Calculated properties

La₂Os₂Ir₃B₄ (space group Fmmm, orthorhombic) was studied in PBE, where its ρ equals 13.15 g cm⁻³, its E_compound − E_competing phases equals 31 meV atom⁻¹, its E_coh per atom equals 7.15 eV/atom and its Fermi-level density of states equals 0.61 per eV per atom.
As measured, BiCl3 (Pna21) has a density of 4.75 g/cm³ (printed as specific gravity). bismuth(III) chloride (space group P2₁/m, monoclinic) was studied in r²SCAN+D4, where its ρ equals 5.04 g cm⁻³ and its E_compound − E_competing phases equals -263 meV atom⁻¹.
Rb₂HgS₂ (space group C2/m, monoclinic) was studied in r²SCAN+rVV10, where its ρ equals 4.15 g cm⁻³, its E_compound − E_competing phases equals 14 meV atom⁻¹ and its E_coh per atom equals 2.69 eV/atom.
SrLaTi2O6 (space group I-42m) was studied in r2SCAN, where its ρ equals 5.77 g cm⁻³, its E_compound − E_competing phases equals 0 meV atom⁻¹, its E_coh per atom equals 6.73 eV/atom and its Fermi-level density of states equals 0.29 per eV per atom.